Calculated properties

formula; system; theory; remark; result
amorphous In-Ga-Zn oxide (In:Ga:Zn = 2:3:1); "Ga atom (with a share of the trapped electrons; neighbours O at 1.89, 1.91 and 1.96 Å; nearest metal Ga at 2.49 Å; 2.65 Å from the defect) at interstitial H (charge -1; as a hydroxyl; nearest metals In at 2.3 Å, Ga at 2.5 Å, Ga at 2.6 Å, Ga at 2.7 Å and Zn at 3.0 Å)"; LAK ΔSCF on r2SCAN geometries; "not checked against measurements; a learned potential made the glass; metals trap two of the electrons, and in HSE06 such forms are almost never as stable as charge +1; includes a lasting rearrangement of the glass; without the cell's charged background, about 0.2 eV higher per unit of positive charge"; Ga 2p XPS binding energy shift vs. the mean over Ga atoms in the defect-free film -0.41 eV
(0001) surface of β-Si3N4 bearing 6.0 NH2 and 6.0 NH per square nanometer; band of the symmetric N-H stretch of weakly hydrogen-bonded NH2 bonded to Si (2 modes per cell) at the reacting site after the step N-H* + Mo(NtBu)2(NMe2)2 → N-Mo(NtBu)2(NMe2)* + HNMe2, simulation cell of 1.5 nm²; rev-vdW-DF2; "such values missed their lab check in r2SCAN+rVV10; the product may have lower forms"; intensity-weighted harmonic frequency ΣI_iω_i/ΣI_i 3371 1/cm